(001) NbGe surface (P2<sub>1</sub>3, cubic), thickness t = 15.3 Å; r2SCAN+SOC; density of states within about 0.2 eV of the Fermi energy: 0.449 states/eV per atom
Al<sub>3</sub>RhCa<sub>2</sub> (R-3m, rhombohedral); optB86b-vdW; density of states within about 0.4 eV of the Fermi energy: 0.517 states/eV per atom
VTiO<sub>4</sub>, thin (110)-oriented layer, t<sub>film</sub> ≈ 14 Å, surface ∥ parent {112}_tet, Se replacing the outermost O; DFT-r2SCAN (remark: doubtful: the cell isn't fully relaxed); conduction band minimum below the vacuum level: 5.31 eV
LaBrI<sub>2</sub> (P2<sub>1</sub>/m, monoclinic); DFT-PBEsol; incompressibility: 27 GPa
HgCu<sub>2</sub>GeSe<sub>2</sub>Te<sub>2</sub> (Fmm2, orthorhombic); DFT-HSE06 (remark: doubtful); theoretical energy gap: 0.31 eV
NiMn<sub>3</sub> (I4/mmm, tetragonal); PET-OMat-S (machine-learned potential); Hill shear modulus: 78.98 GPa; E<sub>Hill</sub>: 190.0 GPa; elastic stiffness constant C<sub>11</sub>: 156.8 GPa; elastic stiffness constant C<sub>12</sub>: 68.32 GPa; elastic stiffness constant C<sub>13</sub>: 86.52 GPa; elastic stiffness constant C<sub>33</sub>: 167.7 GPa
(110) Zn<sub>4</sub>Pd<sub>2</sub>Ba<sub>3</sub> surface (C2/m, monoclinic), thickness t = 8.3 Å; DFT-PBEsol; surface energy: 0.75 J/m2
Sn<sub>2</sub>Fe (Fmmm, orthorhombic), Fe-site As (As<sub>Fe</sub>), 1 out of 12; r2SCAN+rVV10 (remark: doubtful: it includes the strain energy of another functional's geometry); ΔE<sub>sub</sub>: 1.82 eV
PdCuSn4 (Fmmm), Cd substituting for Cu, 1 in 4; BLYP; density of states within about 0.4 eV of the Fermi energy: 0.411 states/eV per atom
Co3Cu5 (R-3m); MEAM (force field); lowest ω<sub>opt</sub>(Γ) (< 0 if imaginary): 45.34 1/cm
NbInO<sub>4</sub> (P2/c, monoclinic), Nb-site Mo (Mo<sub>Nb</sub>), 1 out of 4; DFT-PBEsol; theoretical widest DOS gap near the Fermi level E<sub>F</sub>: 2.595 eV; theoretical energy of the lowest unoccupied state relative to the highest occupied state: 0.000 eV
TiNiZnIn (F-43m); WC (remark: without LO-TO splitting); highest Γ-point phonon frequency: 220 1/cm
Hg<sub>2</sub>Cd<sub>2</sub>SeTe<sub>3</sub> (Pm, monoclinic); PET-OMat-S (machine-learned potential); incompressibility: 36 GPa
Mn3Ni2 (P4/mmm), (110) surface, 7.8 Å film; HSEsol (remark: doubtful: it includes the strain energy of another functional's geometry); surface energy: 1.88 J/m2
Cu<sub>4</sub>CaP<sub>2</sub> (P4<sub>2</sub>/mnm, tetragonal); DFT-HSE06; theoretical energy gap: 0.00 eV
(010) CoVGe surface (Pnma, orthorhombic), thickness t = 5.5 Å; DFT-r2SCAN (remark: doubtful); WF: 4.56 eV
GaIr<sub>2</sub>Sr<sub>2</sub>Ge (P4mm, tetragonal); DFT-HSE06; theoretical energy gap: 0.00 eV
Al<sub>3</sub>GaN<sub>3</sub>P (Cm, monoclinic), neutral N-site vacancy (V<sub>N</sub>) (site 6 of 6), pure-element reservoirs, 32-atom supercell; r2SCAN+D4; formation energy E<sub>f</sub>: 5.35 eV
(10-10) SnCo<sub>3</sub>Ta<sub>2</sub> surface (P6<sub>3</sub>/mmc, hexagonal), thickness t = 8.6 Å; DFT-r2SCAN; density of states within about 0.2 eV of the Fermi energy: 1.183 states/eV per atom
AlInLa (P31m, trigonal), neutral Al self-interstitial (Al<sub>i</sub>), pure-element reservoirs, 27-atom supercell; PET-OMat-S (machine-learned potential) (remark: doubtful: the cells may differ in a second way, such as a distortion that only some of them made, so their differences needn't come from the stated change); formation energy E<sub>f</sub>: 0.62 eV
Nb<sub>2</sub>Sn<sub>2</sub>PtS<sub>10</sub> (Cm, monoclinic); HSE06+D3(BJ) (remark: doubtful); hole effective mass (harmonic mean over directions): 0.607 m₀
Al<sub>2</sub>Pt<sub>9</sub>Mg (P4/mmm, tetragonal); r2SCAN+SOC; density of states within about 0.4 eV of the Fermi energy: 0.630 states/eV per atom
AgC<sub>4</sub>N<sub>3</sub> (Ima2, orthorhombic), N-site B (B<sub>N</sub>) (site 2 of 2), x_B = 16.7%; GW (G0W0 from r2SCAN) (remark: doubtful); theoretical widest DOS gap near the Fermi level E<sub>F</sub>: 2.853 eV
IrCoRh<sub>2</sub>Mn<sub>2</sub>Si<sub>2</sub> (P-4m2, tetragonal); PBEsol+DMFT; largest screened d-shell local moment in the paramagnetic phase: 3.701 μ_B; instantaneous d-shell moment (maximum over sites): 3.833 μ_B
BaSr2Ca3 (P4/mmm), (110) surface, 9.7 Å film; DFT-r2SCAN (remark: doubtful: the cells may differ in a second way, such as a distortion that only some of them made, so their differences needn't come from the stated change); film thickness (nucleus to nucleus): 6.873 Å
α-cristobalite SiO<sub>2</sub> (P4<sub>1</sub>2<sub>1</sub>2, tetragonal), Si-site Fe (Fe<sub>Si</sub>), x_Fe = 6.25%; DSH; theoretical energy of the lowest unoccupied state relative to the highest occupied state: 3.385 eV; total spin magnetic moment of the cell: 4 μ_B; largest single-site spin moment (m<sub>max</sub>): 4.136 μ_B
Be5Zn5S8Te2 (Cm), neutral Zn-on-Be antisite (site 3 of 5), 40-atom cell, from the pure elements; DFT-PBEsol; formation energy E<sub>f</sub>: 0.38 eV
(010) Zn<sub>2</sub>Au<sub>2</sub>Ti surface (Cmcm, orthorhombic), thickness t = 8.6 Å; DFT-PBEsol; surface energy: 1.28 J/m2
Hf<sub>3</sub>Te<sub>2</sub> (I4/mmm, tetragonal), Hf-site Fe (Fe<sub>Hf</sub>) (13-fold site), 1 out of 15; DFT-HSE06; density of states within about 0.4 eV of the Fermi energy: 0.388 states/eV per atom; spin polarization near E<sub>F</sub>: 3.33 %; total spin magnetic moment of the cell: 3.124 μ_B; largest single-site spin moment (m<sub>max</sub>): 3.277 μ_B
Sn2HgBi2 (P-1), (001) surface, 17.2 Å film; MACE-MPA-0 (machine-learned potential); surface energy: 0.35 J/m2
Lu<sub>4</sub>Te<sub>3</sub>SO<sub>3</sub> (C2, monoclinic); MACE-MPA-0 (machine-learned potential); maximum phonon frequency at Γ (simulation cell): 486.1 1/cm
(010) AlPtCa surface (Pbcm, orthorhombic), thickness t = 15.1 Å; rev-vdW-DF2 (remark: doubtful: it includes the strain energy of another functional's geometry); surface energy: 1.43 J/m2